DFT results

[r2SCAN+rVV10] perovskite BaTiO3 with 1 Mg for Ti and 1 W for Ti in 8 formula units, lowest arrangement found, stress-free, space group Cm, pseudocubic axes a ≤ b ≤ c (remark: not checked against measurements; the cell is polar, so this may be a frozen ferroelectric's response; includes local shifts around the defects): P_ionic from formal oxidation states = 16.8 μC/cm2
[r2SCAN+rVV10] layered Ruddlesden-Popper perovskite Ca₅Ti₄O₁₃, stress-free, space group Cmc21, the ideal Ruddlesden-Popper cell's axes a ≤ b (remark: not checked against measurements; the cell is polar, so this may be a frozen ferroelectric's response): P_ionic from formal oxidation states = 6.2 μC/cm2